Calculations on the (101) surface plane of ordered CdSn₀.₅Si₀.₅As₂ [#82] (terminated by As over Cd, from the bulk band edges) with r2SCAN+rVV10 yield a conduction band minimum below the vacuum level of 4.54 eV. Calculations on the (010) surface plane of FeCaBaF₇ [#13] (terminated by a half layer of F over 2 F, from the bulk band edges) with HSE06 hybrid DFT yield a conduction band minimum below the vacuum level of 4.38 eV. With r2SCAN+rVV10, we obtain for the (100) surface of AlNb4Te4Se4 [F-43m] (ending in Te2Se over Se, from the bulk band edges) a conduction band minimum below the vacuum level of 4.96 eV. With r2SCAN meta-GGA, we obtain for the (110) surface of Ca2CuF8 [C2/m] (ending in F over Ca, from the bulk band edges) (remark: The electron affinity lies outside the usual range, so it may be wrong) a conduction band minimum below the vacuum level of 7.14 eV.